Calculated properties

Calculations on C₂₂H₃₂O₄ (space group P-1) with rVV10 yield an average electron effective mass of 1.03 m0.
Calculations on cubic YOH (space group F-43m) with HSEsol yield an average electron effective mass of 0.60 m0.
With PET-MAD-S 1.6 (machine-learned potential), we obtain for AuNaKFrTe₂ (space group P3m1) a formation enthalpy of -0.90 eV/atom.
With WC, we obtain for D022 Al₃Ta (space group I4/mmm) a density of states within about 0.2 eV of the Fermi energy of 0.170 states/eV per atom and a ⟨vF⟩ of 3.242 10⁵ m/s.
With r2SCAN, we obtain for Ga₂Co₄MnV (space group R-3m) (R-3m order with 50% unlike pairs) a formation enthalpy of -0.25 eV/atom.
With PET-OMat-S (machine-learned potential), we obtain for AgRh₆Co (space group P4/mmm) (remark: not the ground state) a formation enthalpy of 0.16 eV/atom.
With LDA, we obtain for delta-TiH₂ (space group Fm-3m) (-1% uniaxial strain along [110]) a density of states within about 0.2 eV of the Fermi energy of 0.449 states/eV per atom, a ⟨vF⟩ of 2.119 10⁵ m/s, an energy difference ΔE with respect to the unstrained lattice of -1.401 meV atom⁻¹ and a uniaxial normal stress (compression negative) of 0.411 GPa.
Calculations on SrBaTe₂O₈ (space group P-3m1) with SevenNet-0 (machine-learned potential) yield a formation enthalpy of -1.72 eV/atom.
With SOGGA11, we obtain for Rb₄F₃Br (space group Pmmm) (on the lattice of Cs4F3Br) (remark: doubtful) a directional harmonic mean hole mass ⟨1/mh*⟩⁻¹ of 8.439 m0.
Calculations on Ni₂Pt₃Pd₂ (space group I4mm) with HSE06 yield a computed energy gap of 0.00 eV.
Calculations on GaMgF₅ (space group C2/c) with r2SCAN yield an average electron effective mass of 0.57 m0.
With r2SCAN, we obtain for HgCu₂SiSeTe₃ (space group Cm) (Cm order with 50% unlike pairs) a computed energy gap of 0.00 eV.
With r2SCAN, we obtain for K4HClBr2 (space group P2/m) (remark: without LO-TO splitting) a maximum zone-center phonon frequency (no LO-TO splitting) of 487 1/cm.
Calculations on InAl₃Cu₂Ag (space group Amm2) with LDA (remark: doubtful: it includes the strain energy of another functional's geometry) yield a formation enthalpy of 0.02 eV/atom.
Calculations on LiPdSr₂ (space group P4/mmm) with HSE06 yield a density of states within about 0.2 eV of the Fermi energy of 0.452 states/eV per atom and a ⟨vF⟩ of 7.251 10⁵ m/s.
Calculations on Sn2Ge5Te7 (space group R-3m) (+1% uniaxial strain along [0001]) with r2SCAN yield an average lateral strain of -0.246 %.